Calculations on the oxygen vacancy in an orthorhombic Hf0.5Zr0.5O2 capacitor with TiN(111) electrodes and 5.6 additional oxygen atoms per nm² (d = 1.5 Å from the electrode's outermost plane, interface 1, 2 Hf + 3 Ti coordination, 6.3×10¹³ cm^-2) with r²SCAN (remark: one site in one model; the defect moves or rebonds away from this site) yield a Bader electron transfer from the defect to the electrode of 1.43 and a shortest Ti–Ti interatomic distance across the vacancy of 2.85 Å.
With PBEsol, we obtain for Si on Hf's site in a stack of monoclinic HfO2(010) between TiN(001) electrodes (3.1 Å from the electrode's outer plane at interface 1, in the monoclinic HfO2, at a site bonded to 7 O, 9.4×10¹³ per cm²) (remark: one site in one model; includes another atom's leaving its site) a Bader electron transfer from the defect to the electrode of 0.06 and a Bader effective charge of the Si atom (negative = electrons gained) of 3.23 e.
With HSE06, we obtain for Cl on the O site of an amorphous Al2O3 film stacked between Mo(110) electrodes (d = 1.8 Å from the electrode's outermost plane, interface 1, 1 Al + 3 Mo coordination, 8.9×10¹³ cm^-2) (remark: one site in one model; includes another atom's leaving its site) a Bader electron transfer from the defect to the electrode of 0.29 and a Bader effective charge of the Cl atom (negative = electrons gained) of -0.68 e.
With LAK, we obtain for an oxygen vacancy in a TiN(001)/a-ZrO2/TiN(001) electrode stack (in a-ZrO2, 6.0 Å from the outermost atomic plane of the electrode at interface 1, coordinated by 3 Zr, 8.6×10¹³ cm⁻²) (remark: one site in one model; only metastable here) a Bader electron transfer from the defect to the electrode of 0.66.